| Compound | Symmetry | Case | Theory | Remark | Total magnetic moment per atom [μ_B/atom] | experimental value |
|---|---|---|---|---|---|---|
| MoIr2Co | Ama2 | - | r2SCAN meta-GGA | - | 0.34 | - |
| rhombohedral Nb4W2CoAl | R-3m, rhombohedral | - | DFT (PBEsol) | - | 0.15 | - |
| monoclinic Ca3RuO6 | C2/m, monoclinic | at the lattice parameters of Ba3RuO6 | DFT (PBEsol) | - | 0.20 | - |
| orthorhombic CaV4O10 | Pmm2, orthorhombic | spins antiparallel between neighbouring (100) planes | vdW-DF2 | - | 0.07 | - |
| monoclinic BaFe2P4O14 | C2/c, monoclinic | - | r2SCAN meta-GGA | not the ground state | 0.48 | - |
| tetragonal BeMnO2 | I-42d, tetragonal | at the lattice parameters of BeCdO2 | r2SCAN meta-GGA | - | 1.25 | - |
| orthorhombic CoPt2Cu2Al | Fmm2, orthorhombic | at a pressure of 12 GPa | EV93 | - | 0.22 | - |
| hexagonal Cr4VN3 | P63/mmc, hexagonal | - | r2SCAN meta-GGA | doubtful | 1.00 | - |
| tetragonal CrRh6Ag | P4/mmm, tetragonal | - | PBEsol+SOC | - | 0.06 | - |
| Cs4IrS4 | C2/m | +3% uniaxial strain along [100], other dimensions held | revPBE0 | not the ground state | 0.33 | - |
| cubic DyAgCu4 | F-43m, cubic | - | r2SCAN meta-GGA | - | 0.82 | saturation moment per atom = 1.47 μB (AuBe5 type, polycrystal, 4.2 K, extrapolated to infinite field, Faraday magnetization) |
| orthorhombic Mg2TiPN4 | Fmm2, orthorhombic | - | r2SCAN meta-GGA | - | 0.00 | - |